Crystal	Symmetry	System	Method	Remark	¹⁷⁷Hf isotropic hyperfine parameter a_iso [MHz]	Axial hyperfine constant b of hafnium-177 with A∥ = a + 2b [MHz]
ordered Hf0.5Zr0.5O2	#7	Va_{O} center, polar orthorhombic phase, Hf and Zr in alternate (001) planes, charge +1, spin 1/2, on the O site with 1 Hf and 2 Zr at a mean 2.11 Å, about C1 symmetry, nucleus: Hf with 7 O at 2.04 to 2.27 Å, 6.48 Å from the atom with the most spin	PBEsol on HSE06 geometries	the isotropic part lacks core polarization	17.6	0.51
monoclinic HfO2	P21/c	Nb on Hf's site, charge -1, spin 1, about C1 symmetry, nucleus: Hf with 7 O at 2.04 to 2.27 Å, 3.41 Å from the atom with the most spin, mean of 2 alike	r2SCAN on HSE06 geometries	hardly checked against measurements for such a metal; the isotropic part lacks core polarization	5.21	-0.14
HfO4Si	#141	Va_{Si} center, charge -1, spin 1/2, about C1 symmetry, nucleus: Hf with 8 O at 1.95 to 2.36 Å, 4.26 Å from the atom with the most spin	HSE	the isotropic part lacks core polarization	6.57	0.59
GaInO4Zn	#10	(Va_{Zn} + Hf_{In}) complex, Ga and Zn ordered in rows, charge 0, spin 1/2, on the In site with 6 O at a mean 2.19 Å, about C1 symmetry, nucleus: Hf with 7 O at 2.00 to 2.44 Å, part of the defect, 4.31 Å from the atom with the most spin	DD-PBE0 on HSE06 geometries	this charge is never the stable one; the isotropic part lacks core polarization	-0.29	0.08